Computed values

According to WC, the (110) surface of Fe2PtPdNi2 in P4/mmm (7.4 Å film) has a workfunction of 4.5 eV.
According to hybrid DFT (HSE06), a (11-20) film of SrIrNiZn (about 8 Å thick, with Co for the outermost Ir) (remark: doubtful) has a workfunction of 3.4 eV.
According to DFT (LDA), the (010) surface of MnBSi in P21/m (7.1 Å film) has a workfunction of 4.8 eV.
At the DFT (r2SCAN) level, Sc2GeN (11-20) in P63/mmc, hexagonal (film thickness 8.0 Å) shows a workfunction of 3.0 eV.
According to DFT-PBEsol, Sc2FeAl4Ge2 (001) in I4/mmm, tetragonal (film thickness 9.4 Å) has a workfunction of 3.5 eV.
According to r²SCAN+rVV10+SOC, BaRh2Sb (11-20) in R-3m, rhombohedral (film thickness 4.5 Å) has a workfunction of 3.7 eV.
According to DFT (r2SCAN), Sc2In3 (100) in P4/m, tetragonal (film thickness 17.7 Å) has a workfunction of 3.9 eV.
At the DFT (r2SCAN) level, Zr3PdZn2 (101) in P4/mmm, tetragonal (film thickness 12.5 Å) shows a workfunction of 4.0 eV.
According to DFT-PBEsol, V7Sn (100) in I4/mmm, tetragonal (film thickness 6.4 Å) has a workfunction of 4.7 eV.
At the DFT (r2SCAN) level, Ga substituting for Si (Ga_Si) in a sheet of InSiTe3 (1 out of 6) shows a workfunction of 5.6 eV.
At the hybrid DFT (HSE06) level, a thin (100)-oriented layer of Pd2Au6Al (roughly 14 angstroms thick, using the ordered phase's crystallographic axes, outermost gold atoms replaced by silver) shows a workfunction of 4.4 eV.
At the DFT (LDA) level, a 2D sheet of SnAsTe3 in R3m, rhombohedral (2 monolayers) shows a workfunction of 5.1 eV.